Computed values

- gallium selenide, sheet, at the lattice parameters of GaTe: HSE06@PBE ionization energy 6.0 eV
- Sb2Se2Te, sheet, -1.5% in-plane biaxial strain: PBE (remark: doubtful) ionization energy 5.4 eV
- WSeTe, sheet, uniaxial strain ε_xx = +0.5%, x ∥ shortest lattice vector: PBE ionization energy 4.8 eV
- ordered Sn0.5Ge0.5Sb2Te4, sheet, uniaxial strain of +2% parallel to the shortest primitive vector, no Poisson relaxation: rev-vdW-DF2 ionization energy 4.9 eV